NiGeTeO6 [P-31c]
functional: r2SCAN+U
bulk modulus: 160 GPa

Er11Co4Al9 [Cmmm]
functional: r2SCAN meta-GGA
bulk modulus: 76 GPa

orthorhombic Cu5Au [Cmmm]
functional: r2SCAN meta-GGA
bulk modulus: 161 GPa

Sc3PbN [Pm-3m]
functional: r2SCAN meta-GGA
bulk modulus: 111 GPa